Simulation summary

Calculations on V_N near the Si3N4/GaN interface on the polar faces of GaN (depth 1.4 Å in the GaN, Ga-polar (0001) face against Si3N4, interface 1) with hybrid DFT (HSE06) (remark: one site in one model; a metastable level; this method missed its lab check) yield a +3/+2 CTL relative to the GaN VBM of 0.53 eV and a +2/+1 CTL relative to the GaN VBM of 0.36 eV.
Calculations on a gallium dangling bond back-bonded to three N atoms with an Cl atom added, near the interface of SiO2 on the polar faces of GaN (depth 0.6 Å in the GaN, Ga-polar (0001) face against SiO2, interface 1) with TASK (remark: one site in one model; one charge is only metastable; a lower structure may be missing; the passivant also bonds to other atoms; the same calculation in HSE06 missed its lab check) yield a +2/+1 CTL relative to the GaN VBM of -0.88 eV.